α-alumina (space group R-3c, rhombohedral), Ta hopping between interstitial positions, path: the lowest for long-range travel along one line, charge +2; DFT-PBEsol (remark: a rival form or path lies close; not checked against measurements); migration volume (positive if pressure raises the barrier) 2.1 Å³
zinc blende ZnS (space group F-43m, cubic), P-on-S substitution (P_S), charge +3, C1 symmetry, local vibrational mode: the 3rd highest of 4 found about its light atoms, mostly of atoms other than the defect's P, in a phonon gap; DFT-r2SCAN (remark: its lab check passed, but had no case like this; the defect has a further local mode, which wasn't calculated; the cell may be too small); harmonic wavenumber 265 cm-1; harmonic wavenumber (64-site cell, one k-point) 265 cm-1; harmonic wavenumber (³⁴S in place of ³²S at an S 2.19 Å from the defect's P) 262 cm-1
gallium dangling bond back-bonded to three N atoms with an H atom added, near the interface of SiO2 on the polar faces of Al0.25Ga0.75N, in the Al0.25Ga0.75N layer, 0.6 Å from its metal-polar (0001) boundary with SiO2 (interface 1); HISS (remark: one site in one model; a lower structure may be missing; not checked against measurements); binding energy (positive if bound) relative to a free H atom (Fermi level at mid-gap of Al0.25Ga0.75N) 2.18 eV; binding energy (positive if bound) relative to a free H atom (Fermi level at the CBM of Al0.25Ga0.75N) 3.10 eV
Si dangling bond (backed by three C) with added O near the interface of nitrided SiO2 on the polar faces of 4H-SiC, depth 0.7 Å into 4H-SiC measured from interface 1, the (0001) Si face of 4H-SiC facing nitrided SiO2; DFT-HSE06 (remark: one site in one model; the site was built around H, so may be tight; a lower structure may be missing; the passivant also bonds to other atoms; not checked against measurements); binding energy (positive if bound) relative to a free O atom (charge -1 before and after) 7.88 eV; binding energy (positive if bound) relative to a free O atom (Fermi level at the VBM of 4H-SiC) 3.51 eV; binding energy (positive if bound) relative to a free O atom (Fermi level at mid-gap of 4H-SiC) 6.61 eV; binding energy (positive if bound) relative to a free O atom (Fermi level at the CBM of 4H-SiC) 7.88 eV
the aqueous cleavage of the Si-O bond of SiF3-OZr(OH)3 (a cluster model of a silicate of Zr) by HF2⁻, 3 further explicit waters, etchant at 1 mol/L, an alternative to the lowest path found, associative path; r2SCAN-D4/SMD//B3LYP-D4 (remark: this method missed its lab check; the metal has fewer neighbors than in many solids, so may react far more easily than its film; the metal may hold too few waters; forms with a further bridge, which can be much lower, were left out); Gibbs energy barrier at 25 °C (largest rise from the reactants or any minimum reached first) 58.0 kJ/mol
scission of surface-bound CCHCO into surface-bound CHC and CO on Ir(100); r2SCAN+rVV10//rev-vdW-DF2 (remark: not checked against measurements); reaction energy (each species adsorbed separately) -1.41 eV
low quartz (silica), Na-C pair (Na_i–C_O), charge 0, spin 1/2, about C1 symmetry, nucleus: Si with 3 O at 1.60 to 1.65 Å and 1 C at 1.85 Å, part of the defect, 1.85 Å from the atom with the most spin; DFT-HSE06 (remark: the isotropic part lacks core polarization); principal ²⁹Si hyperfine value (smallest in size) 40.0 MHz; principal ²⁹Si hyperfine value (middle in size) 43.0 MHz; principal ²⁹Si hyperfine value (largest in size) 44.7 MHz
4H-silicon carbide, La-on-C substitution (La_C), 4H, C(h) site, q = +3, La off-site after relaxation, no phonon-carrier scattering, n_def = 1e20 cm⁻³; r2SCAN + T-matrix and Boltzmann transport (remark: this method missed its lab check on dopants that give free carriers; the defect's scattering is probably a little low); lattice thermal conductivity at 300 K (perpendicular to c) 104 W/(m K); lattice thermal conductivity at 300 K (along c) 93.4 W/(m K)
hydroxylated m-HfO2(001) with 7.6 bridging OH per nm², reaction O-H* + (O)2SiCl2* → (O)3SiCl* + HCl (later ligand exchange; following O-H* + SiCl4 → O-SiCl3* + HCl and then O-H* + O-SiCl3* → (O)2SiCl2* + HCl; the grafted Si is bonded to three O of the surface), 1.06 nm² supercell; r2SCAN+rVV10; change in the cell's outward dipole (after the step, with any gaseous product gone, from the surface before the step) 0.15 e Å
a-GaZnO (Ga:Zn = 2:1), Zn atom (bonded to 4 O; 3.32 Å from the defect) at an O vacancy with one H 3.4 Å away (charge +1; as H on metal; the missing O was bonded to 2 Ga and 1 Zn; the metals nearest to the vacant site are Ga at 1.7 Å, Ga at 2.0 Å, Zn at 2.1 Å, Ga at 3.3 Å and Zn at 3.4 Å); HSE06 on r2SCAN geometries (remark: such values missed their lab check; a learned potential made the glass); quadrupole coupling C_Q of ⁶⁷Zn -17.4 MHz
the reaction Mo((CH3)3CN)2(N(CH3)2)* → Mo((CH3)3CN)2* + N(CH3)2* on Mo/Si-terminated tetragonal MoSi2(110); RPBE//rev-vdW-DF2 (remark: this method puts whole depositions too far uphill); reaction energy (each species adsorbed separately) -0.31 eV
oxygen interstitial (O_i) in a-In-Ga-Zn-O with In:Ga:Zn = 5:1:3, site hosting a peroxo group at defect charge 0, one O neighboring Zn at 2.03 Å and In at 2.18 and 2.65 Å, its partner In at 2.10 and 2.16 Å, Fermi level at the bottom of the conduction band, with respect to 1/2 O2; DFT-HSE06 (remark: a learned potential made the glass; not checked against measurements, and a related check on crystals missed; one site in one model); formation energy (charge -2) -0.33 eV
Sr and Zr co-doped wurtzite GaN (12.5% and 12.5% of cation sites, respectively), zero stress, single Ga36Sr6Zr6N48 SQS, homogeneous polarization switching via the nonpolar h-BN-like phase; DFT (LDA) (remark: the same calculation in r2SCAN+rVV10 missed its lab check; real films switch at far lower fields); intrinsic coercive field from the path's steepest slope (forward) 27.7 MV/cm; intrinsic coercive field from the path's steepest slope (backward) 27.6 MV/cm
carbon (C) (space group Fd-3m, cubic), Na interstitial defect (Na_i), in the q = -1 charge state; HSE06 (partly with r2SCAN force constants) + T-matrix (remark: not checked against measurements; from a small supercell, whose images affect the defect strongly); lowest resonant phonon-scattering frequency (sharp or broad, from the scattering phase shifts) 8.9 THz
gaseous Mn(EtCp)(OH), name: (ethylcyclopentadienyl)(hydroxo)manganese; binary-encounter-Bethe (BEB) theory on G0W0 levels//ωB97X-D3(BJ) (remark: not checked against measurements); peak total electron-impact ionization cross section 23.3 Å²; electron energy at the peak of the ionization cross section 78 eV
InAs(110) (clean surface), C atom (in C2H5; bonded to 3 H and C) of the adsorbed product of the step ZnEt2 → ZnEt* + Et*, areal coverage of 0.64 per square nanometer; r2SCAN+rVV10 (remark: the product may have lower forms); shortest bond length C-H 1.09 Å; longest bond length C-H 1.10 Å; bond length C-C 1.52 Å; height above the adsorbate-free surface's top heavy atom 2.2 Å